Simulation summary

K4NaLiB2P4 in Cm | r2SCAN | mean atomic volume: 25.8 Å³ per atom
SiGe5C4 in Cm | PET-OMat-S (machine-learned potential) | isotropic aggregate VP: 7.255 km/s | polycrystalline shear wave velocity: 4.488 km/s | ΘD (elastic): 618.5 K